* ScTaC2 (R-3m), (11-20) surface, 6.3 Å film: DFT-PBE electronic DOS in a window of about ±0.2 eV centered on the Fermi energy 0.189 states/eV per atom
* β-ZrSi (Cmcm), (001) surface, 9.4 Å film: DFT-PBE computed band gap E_g 0.00 eV [measured: bulk ZrSi (B27, Pnma): band gap 0 eV (metallic, no gap)]
* 3C-SiC (F-43m), (110) surface, 6.2 Å film, hydrogen-capped: DFT-PBE electron affinity 2.67 eV
* Ga2AlPAs2 (Imm2), (010) surface, 6.0 Å film: PET-MAD-S 1.6 (machine-learned potential) E_surf 0.83 J/m^2
* ferric oxide (R-3c): DFT-PBE electronic DOS in a window of about ±0.4 eV centered on the Fermi energy 0.746 states/eV per atom, spin polarization P close to the Fermi level -80.79 %, maximum site-projected spin moment 0.863 Bohr magnetons [measured: ordered moment 5 μB (α, corundum, for Fe, approximate, neutron diffraction)]
* BiSb3SeTe5 (Cm), Te_Sb^0 defect (site 2 of 3), 30-atom host supercell, chemical potentials taken from the elemental phases: PBE+D3(BJ) formation energy 0.87 eV
* indium monotelluride (I4/mcm), Sb_In defect (10-fold site), substitution level 1/16: DFT-PBEsol (remark: doubtful) energy of substitution 1.27 eV
* B2 cesium chloride, V_Cl^0 defect, 32-atom supercell: DFT-PBEsol M_tot per cell 1.002 Bohr magnetons, maximum site-projected spin moment 0.011 Bohr magnetons
* alpha-RbC2N3(100) slab, film thickness 8.6 Å: DFT-PBEsol VBM depth below vacuum 6.26 eV
* TaSSe (P21/m), 2D sheet, layer number N = 1: PBE+D3(BJ) electronic DOS in a window of about ±0.2 eV centered on the Fermi energy 0.494 states/eV per atom
* Ir3Pd (Pm-3m): DFT-PBE mean atomic volume 14.7 A^3/atom
* YAl3N4 (Pmmm): PBE+D2 mean atomic volume 10.2 A^3/atom